Simulation summary

M06-SX gives InS2Sc (R3m) (1 GPa) a calculated smallest direct gap of 2.391 eV.